formula	case	functional	remark	final-state component of the O 1s CLS (referenced to the substrate line) [eV]
hydroxylated wurtzite ZnO(0001), with 5.6 bridging OH per nm²	surface O atom (bonded to H and Zn, and to Ga of the adsorbate; 0.5 Å above the adsorbate-free surface's top heavy atom) beside the adsorbed product of the step O-GaEt2* + H2O → O-GaEt(OH)* + C2H6 (earlier: GaEt3 binds at O-H and loses Et as C2H6), coverage 0.92 per nm²	r2SCAN ΔSCF on r2SCAN+rVV10 geometries	its lab check passed, but had no case like this; the slab has an unscreened polarization field; the product may have lower forms	1.14